Simulation summary

crystal & symmetry & case & method & remark & result \\
\hline
PtPdNi2 & Pmmm, orthorhombic & (110)-oriented surface, 8.7 Å film & DFT (PBEsol) & - & net moment 0.6 μB per atom \\
LiAgTa2Te6 & C2/m, monoclinic & neutral Te vacancy (next to 2 Li, 3 Ta and 7 Te), 30-atom cell, from the pure elements & DFT (PBE) & doubtful: it includes the strain energy of another functional's geometry & defect formation energy 1.5 eV \\